First-principles data

- Zn2MgCaSe4 (space group Pm, #6): DD-r²SCANH (remark: doubtful: a label or description may not fit the structure that was computed) calculated Eg 2.82 eV
- GePb3 (space group Pmmn, #59): HSE03 calculated Eg 0.00 eV
- Cu2Ge2SSe3 (space group Cmmm, #65): HSE03 calculated Eg 0.00 eV
- ZnNi6Ge (space group P-6m2, #187), keeping the Ni6ZnSn lattice: DFT-r2SCAN calculated Eg 0.00 eV
- Sn2Ir5 (space group P4/mmm, #123): mBEEF calculated Eg 0.00 eV
- Mo2STe3 (space group P3m1), P3m1 order with 22% unlike pairs: DFT-HSE06 calculated Eg 0.64 eV
- PtMn5 (space group P-62m, #189), keeping the Mn5Ni lattice: AM05+SOC calculated Eg 0.00 eV
- FeCrTa2 (space group P42/mmc, #131): revTPSS calculated Eg 0.00 eV
- C14H20CuF12N2O2 (space group P2/c), at 1.5 GPa: DFT-r2SCAN calculated Eg 1.65 eV
- CO2 (space group P42/mnm): rev-vdW-DF2 calculated Eg 6.37 eV
- SrMoO3 (space group Imma), -0.8% biaxial strain in the (001) plane: PBEsol+DMFT calculated Eg 0.00 eV
- NbTi3Si2 (space group Cmme, #67): DFT-r2SCAN calculated Eg 0.00 eV
- Hg3Zn3SeTe5 (space group P3m1): DFT (LDA) calculated Eg 0.00 eV
- PdPtNi6 (space group P-6m2), spins ferromagnetic: DFT-PBEsol calculated Eg 0.00 eV
- In8P3Sb5 (space group Cm, #8), Cm atomic arrangement with 42% mixed pairs: r²SCAN50 calculated Eg 2.32 eV
- InPt2Y2 (space group P4/mbm, #127), +3% (001) biaxial strain: DFT-HSE06 calculated Eg 0.00 eV
- WTa3S6 (space group R3, #146), +0.8% [11-20] uniaxial strain: DFT-HSE06 calculated Eg 0.00 eV
- Ti2N2S (space group Cmc21, #36), +1% [001] uniaxial strain: DFT-HSE06 calculated Eg 2.19 eV
- P3AsS6 (space group P21/m, #11): HSE06+D3(BJ) calculated Eg 0.82 eV
- Co7Mo2Nb4 (space group R3m, #160): DFT-r2SCAN calculated Eg 0.00 eV
- VMgF6 (space group Cm, #8): DFT-HSE06 calculated Eg 3.23 eV
- NiPt6Fe (space group P4/mmm, #123), -2% (001) biaxial strain: DFT-PBEsol calculated Eg 0.00 eV
- Sb2Sc2Se3Te3 (space group R3m, #160): r²SCAN+D3(BJ) calculated Eg 0.59 eV
- Zr3Ti2Si3 (space group Cmcm), +1% biaxial strain in the (100) plane: DFT-PBEsol calculated Eg 0.00 eV
- SnCd2Pb2Se5 (space group P-1, #2): HSE12s calculated Eg 0.88 eV
- Ba3Ti2O7 (space group Imm2): DFT-PBEsol calculated Eg 2.04 eV
- AuBe5-type Ni5U: LDA+SOC calculated Eg 0.00 eV
- Ru5Co (space group P2/m), on the lattice of Fe5Co: DFT-r2SCAN calculated Eg 0.00 eV
- BiTiPb2Se6 (space group R-3, #148), -2% (0001) biaxial strain: DFT-HSE06 calculated Eg 0.00 eV
- SrCaIrPtSn4 (space group Amm2), -0.5% biaxial strain in the (001) plane: DFT-HSE06 calculated Eg 0.00 eV
- ScHf2NbO8 (space group I-4m2): RS-DDH calculated Eg 4.63 eV
- VNbO5 (space group P4/nmm, #129), -1% [001] uniaxial strain: DFT-HSE06 calculated Eg 3.04 eV